{"compound": "Zn2C", "space_group": "Pnnm", "method": "PET-MAD-S 1.6 (machine-learned potential)", "bulk modulus [GPa]": 132}
{"compound": "fluorite-type platinum dialuminide", "space_group": "Fm-3m, no. 225", "method": "PET-OMat-S (machine-learned potential)", "remark": "without LO-TO splitting", "highest optical phonon frequency at Γ [cm^-1]": 269}
{"compound": "Ag2Li7N3", "space_group": "R-3m, no. 166", "method": "PBE", "remark": "without LO-TO splitting", "highest optical phonon frequency at Γ [cm^-1]": 683}
{"compound": "AuIn2Sb3", "space_group": "P-3m1, no. 164", "method": "PBEsol", "unit-cell edge length a [Å]": 4.216, "unit-cell parameter c [Å]": 10.13, "volumetric mass density [g/cc]": 8.433, "⟨dNN⟩ [Å]": 2.886}